Computed values

1. NbMo3S4Se4 [P-6m2]: HSE06+D3(BJ) compression modulus 70 GPa
2. Ba2IrBiO6 [P-1, #2]: GGA-PBEsol compression modulus 136 GPa
3. GaB2As2Sb [Imm2, #44]: PET-MAD-S 1.6 (machine-learned potential) compression modulus 94 GPa
4. GaAl4N5 [I-4, #82]: PET-MAD-S 1.6+D3(BJ) (machine-learned potential) compression modulus 198 GPa
5. W2Co2Cu3Ni [Fmmm, #69]: r²SCAN compression modulus 239 GPa
6. Hf2NiSi2 [P4/mbm]: HSE06 compression modulus 168 GPa
7. Ga2Al3PSb3As [C2, #5]: MACE-MPA-0 (machine-learned potential) compression modulus 59 GPa
8. NbNi2Al [P4/mmm, #123]: GGA-PBEsol compression modulus 194 GPa
9. Cu4In2SnSb [Pm, #6]: r²SCAN compression modulus 78 GPa
10. Cs2CuMnCl6 [I4/mmm, #139]: SevenNet-0 (machine-learned potential) compression modulus 16 GPa
11. LiCuHPS4 [P1]: r²SCAN compression modulus 32 GPa
12. Ni3CoPt2 [Pm, #6]: EAM (force field) compression modulus 200 GPa